GFN1-xTB (tight binding) gives tungsten trisulfide (WS3) [Pm-3m, no. 221] a V/N of 25.4 A^3/atom.
DFT (PBE) predicts that cubic perovskite cesium lead fluoride (uniaxially strained by +1% along [111], zero transverse strain) has a strain energy of 0.145 meV/atom and a σ_uniaxial (tensile > 0) of 0.558 GPa.
r2SCAN meta-GGA predicts that ZnSiO3 [Pnma] (remark: doubtful: it includes the strain energy of another functional's geometry) has a ΔE relative to Cm of -75.61 meV/atom.
rSCAN gives carbon (C) [Ia-3, no. 206] an electron band mass of 0.41 m0. When C (diamond, Fd-3m) is measured, the electron mass is 0.386 m_e (single crystal, conductivity, time-resolved cyclotron resonance).